{"compound": "pseudomorphic Al0.25Ga0.75N layer on a GaN(0001) substrate", "system": "Al atom (bonded to 1 H at 1.76 Å and 4 N at 1.93 to 2.00 Å; bonded to the added H; 0.9 Å into the Al0.25Ga0.75N from the interface at the N face (000-1) of GaN) at interstitial H (charge -1; 0.3 Å into the Al0.25Ga0.75N from the interface at the N face (000-1) of GaN) in a stack", "method": "PBEsol ΔSCF on HSE06 geometries", "remark": "atoms' shifts narrowly missed their lab check; one small model of the interface; the alloy is an ordered stand-in; the frozen core made Al's shifts 12% off in test molecules", "initial-state contribution to the Al 2p core-level shift relative to the mean line position inside defect-free Al0.25Ga0.75N [eV]": -0.53, "screening contribution to the Al 2p core-level shift, referenced to the average inside the Al0.25Ga0.75N without the defect [eV]": -0.10}
{"compound": "Al2O3 on In0.5Ga0.5As(001) with As termination", "system": "Al atom (bonded to 1 F at 1.71 Å and 4 O at 1.82 to 2.05 Å; bonded to the added F; 2.2 Å into the amorphous Al2O3 from the interface) at an As dangling bond (backed by one As, one Ga and one In) with added F (charge -1; spin moment 1 μB; 0.2 Å into the In0.5Ga0.5As from the interface) in a stack", "method": "PBEsol ΔSCF on HSE06 geometries", "remark": "atoms' shifts narrowly missed their lab check; one small model of the interface; the alloy is an ordered stand-in; the passivant doesn't stay bonded at the defect; the defect has rebonded away from its first site; the frozen core made Al's shifts 12% off in test molecules", "initial-state component of the Al 2p CLS vs. the same atom in the defect-free cell [eV]": -0.95, "final-state contribution to the Al 2p core-level shift relative to the same atom without the defect [eV]": 0.07}